We ran ωB97X-D3(BJ) on gaseous SrF2⁻ (doublet, anion of: strontium difluoride) and found that its central atom–ligand distance d(Sr–F) is 2.199 angstrom and its F-Sr-F bond angle is 117 degrees.
We ran optB88-vdW//rev-vdW-DF2 on CH3CHCH3* dissociation into CH3CCH3* and H* on the Si-terminated C49-TiSi2(021) surface (a < c < b) (remark: not checked against measurements) and found that its reaction energy E_rxn, non-interacting separate adsorbates is 0.61 eV.
We ran optB88-vdW//rev-vdW-DF2 on c-[C(CHCH2)CHCHCHCHCH]* + O* → c-[C(CHCH)CHCHCHCHCH]* + OH* on Ru(10-11) (remark: not checked against measurements) and found that its reaction energy E_rxn, non-interacting separate adsorbates is 0.39 eV.
When the aqueous equilibrium [WO(OH)2(H2O)3]²⁺ ⇌ [WO2(OH)(H2O)3]⁺ + H⁺ is calculated with PBE0-D3(BJ)/SMD//B3LYP-D4 with no outer waters and a literature proton hydration energy (remark: the same calculation in ωB97M-V/SMD missed its lab check; the method's mean absolute error on like measurements is 4.1 log units), the pK_a at 25 °C is -12.1.